DFT results

An O atom (bonded to 2 In, 1 Ga and 1 Zn at 1.89 to 2.21 Å) in non-crystalline InGaZnO$_{4}$ formed by cooling at 270 kelvin per picosecond (quenched sample no. 8, free of defects) was studied in LAK on r2SCAN geometries (remark: such values missed their lab check; a learned potential made the glass), where its ¹⁷O C_Q equals 2.69 MHz.

Within HSE06 on r2SCAN geometries, an O atom (bonded to 2 In and 1 Ga; 3.08 Å from the defect) at an O vacancy holding two H (charge +2; as one H on metal and a hydroxyl; the missing O was bonded to 2 In and 2 Zn; nearest metals In at 2.0 Å, Zn at 2.2 Å, In at 2.4 Å, Zn at 2.7 Å and Zn at 3.1 Å) in amorphous In-Ga-Zn oxide (In:Ga:Zn = 3:1:1) (remark: such values missed their lab check; a learned potential made the glass) is found to have a ¹⁷O C_Q of 4.89 MHz.

Within r2SCAN, an O atom (bonded to 2 In, 1 Ga and 1 Zn; 3.06 Å from the defect) at interstitial H (charge -1; as H on metal; nearest metals Zn at 1.6 Å, Zn at 1.8 Å, In at 2.9 Å, Zn at 3.0 Å and In at 3.3 Å) in amorphous In-Ga-Zn-O (In:Ga:Zn = 1:1:4) (remark: such values missed their lab check; a learned potential made the glass; usually not the lowest form at this charge) is found to have a ¹⁷O C_Q of -2.70 MHz and an EFG asymmetry parameter η of 0.66.

An O atom (bonded to 3 In; 3.09 Å from the defect) at interstitial H (charge -1; as a hydroxyl; nearest metals Ga at 2.5 Å, Zn at 2.7 Å, In at 2.7 Å, Zn at 3.1 Å and In at 3.2 Å) in amorphous In-Ga-Zn oxide (In:Ga:Zn = 4:1:1) was studied in LAK on r2SCAN geometries (remark: such values missed their lab check; a learned potential made the glass; it may ionize in a larger cell; metals trap two of the electrons, and in HSE06 such forms are almost never as stable as charge +1), where its ¹⁷O C_Q equals 5.33 MHz.

An O atom (bonded to 2 In and 1 Ga; 3.96 Å from the defect) at interstitial H (charge -1; as H on metal; nearest metals In at 1.9 Å, In at 1.9 Å, In at 2.9 Å, Zn at 3.3 Å and Ga at 3.4 Å) in amorphous In-Ga-Zn-O (In:Ga:Zn = 2:1:1) was studied in HSE06 on r2SCAN geometries (remark: such values missed their lab check; a learned potential made the glass; usually not the lowest form at this charge), where its ¹⁷O C_Q equals 5.02 MHz.

An O atom (bonded to 1 In, 2 Ga and 1 Zn; to 2 Ga and 1 Zn without the defect; 2.27 Å from the defect) at interstitial H (charge -1; as H on metal; nearest metals Ga at 1.7 Å, In at 1.9 Å, In at 3.0 Å, Ga at 3.0 Å and In at 3.2 Å) in amorphous In-Ga-Zn-O (In:Ga:Zn = 2:1:2) was studied in r2SCAN (remark: such values missed their lab check; a learned potential made the glass; usually not the lowest form at this charge), where its ¹⁷O C_Q equals -2.13 MHz and its EFG asymmetry parameter η equals 0.69.

Within r2SCAN, an O atom (bonded to 4 In; 3.78 Å from the defect) at an O vacancy (charge +2; the missing O was bonded to 4 In; nearest metals In at 2.1 Å, In at 2.3 Å, In at 2.7 Å, In at 2.9 Å and In at 3.2 Å) in amorphous In-Ga-Zn-O (In:Ga:Zn = 10:1:1) (remark: such values missed their lab check; a learned potential made the glass) is found to have a ¹⁷O C_Q of -2.52 MHz and an EFG asymmetry parameter η of 0.58.

Within HSE06 on r2SCAN geometries, an O atom (bonded to 4 Zn; 2.85 Å from the defect) at an O vacancy (charge 0; the missing O was bonded to 1 In and 3 Zn; nearest metals In at 1.7 Å, Zn at 1.8 Å, Zn at 1.9 Å, Zn at 2.3 Å and Zn at 3.4 Å) in amorphous indium-zinc oxide (1:3 In:Zn) (remark: such values missed their lab check; a learned potential made the glass) is found to have a ¹⁷O C_Q of 2.62 MHz.